Calculated properties

At the DFT-r2SCAN level, IrCu3Zn4 in Pmma shows an ε_2 at 3 eV excluding the intraband (Drude) term of 9.1 and an ε_2 at 5 eV excluding the intraband (Drude) term of 8.5.
According to DFT-HSE06, K3CeDy3S8 in R-3m, rhombohedral (remark: 4f levels left out) has a calculated energy band gap of 2.5 eV.
According to DFT-r2SCAN, HfNiGa in P-62c has a reflectance at a wavelength of 450 nm of 53 %, a reflectance at a wavelength of 550 nm of 56 %, a reflectance at a wavelength of 633 nm of 53 % and a reflectance at a wavelength of 650 nm of 53 %.
According to DFT-r2SCAN, Ag3NbS4 in Pmn2_1, orthorhombic has an average Bader volume of Ag of 21.8 Å³, an average Bader volume of Nb of 14.8 Å³ and an average Bader volume of S of 26.8 Å³.
According to r2SCAN+rVV10 shifted to the HSE06 gap, Sr2CaSb2 in P-3m1 has a RI at 589 nm (polarization ⊥ c) of 3.56 and a refractive index at 589 nm for light polarized along c of 3.64.
According to DFT-r2SCAN, Sr5Si3F in I4/mcm has an atomic volume of 28 Å^3/atom.
According to DFT-r2SCAN, TiCu2P2 in P-3m1, trigonal has an unscreened Drude plasma frequency ħω_p of 2.48 eV, a smallest principal Drude plasma energy ħω_p of 2.18 eV, a position of the lowest plasmon resonance of 19.46 eV, a total solar absorptance of an opaque surface of 47 %, a T_vis of a 10 nm film of 20 % and a hyperbolic bandwidth of 0.00 eV.
According to DFT-r2SCAN, Rh2PdZn4 in I4/mmm, tetragonal has an E_f of -0.5 eV/atom.
At the DFT-r2SCAN level, SrMg2Ga4 in Immm (remark: metallic, and in good metals electrons carry most of the heat) shows a bulk/shear modulus ratio of 1.91, a v_l of 4.41 km/s, a S-wave velocity V_S of 2.45 km/s, a mean sound speed of 2.73 km/s, a Debye temp. of 288 K and an amorphous limit of the lattice thermal conductivity of 0.65 W/mK.
At the DFT-r2SCAN level, MgCo2Al in P4/mmm, tetragonal shows a bulk modulus B of 91 GPa.
According to r2SCAN+rVV10 shifted to the HSE06 gap, Cu(BF4)2 in C2/m, monoclinic has a direct absorption onset at α = 1 μm⁻¹ of 5.91 eV, a calculated offset of the absorption onset above the band gap of 0.96 eV, a direct absorption onset at α = 10 μm⁻¹ of 7.58 eV, an α_dir(589 nm) of 0.00 per μm and a limiting efficiency of a 0.5-micrometre-thick solar cell based on the direct absorption spectrum of 0.0 %.
According to DFT-r2SCAN, IrZn2 in Cmcm has a G of 74.0 GPa, a Young's modulus of 195 GPa, a Poisson's ratio σ of 0.32, a theoretical density of 13.1 g cm⁻³, a bulk modulus of 182 GPa and a universal elastic anisotropy index of 0.38.
According to DFT-r2SCAN, Y2Pt4ZnAl3 in P-4m2, tetragonal has a CIE 1976 lightness of 81, a CIE 1976 a* coordinate of -2, a CIELAB b* of 18 and a metric chroma C*_ab of 18.
At the r2SCAN+rVV10 level, K2NaPaTe4 in P2/m, monoclinic shows a calculated direct gap E_g,dir with spin-orbit coupling included of 0.91 eV.
At the DFT-r2SCAN level, Sc2PtSn2 in C2/m, monoclinic shows a Sn 5p PDOS per atom integrated over occupied states of 3.1 and a DOS-weighted average of E − E_F over occupied Sn 5p states of -3.20 eV.
According to DFT-r2SCAN, Ba2Au4GaSi3 in P-4m2, tetragonal has a bulk modulus B of 82 GPa.